Formula & Case & Functional & Remark & Thermochemical onset at 0 K [eV] \\
\hline
the gas-phase dissociative electron attachment e⁻ + Si2H5Cl → Si2H5⁻ + Cl & parent molecule: chlorodisilane & PBE0-D3(BJ)//ωB97X-D3(BJ) & not checked against measurements & 2.68 \\
gas-phase dissociative electron attachment e⁻ + Ru(chd)(CO)3 → Ru(chd)(CO)2⁻ + CO & chd: 1,3-cyclohexadiene & r²SCAN-D4//ωB97X-D3(BJ) & not checked against measurements & 0.52 \\
gas-phase dissociative electron attachment e⁻ + IrCp(CO)(NCMe) → IrCp(NCMe)⁻ + CO & NCMe: acetonitrile & ωB97M-V//ωB97X-D3(BJ) & not checked against measurements & 1.95 \\
dissociative attachment of a free electron to an isolated YF molecule producing Y and F⁻ & - & PBE0-D3(BJ)//ωB97X-D3(BJ) & not checked against measurements; an atom's spin-orbit lowering may be too small & 3.47 \\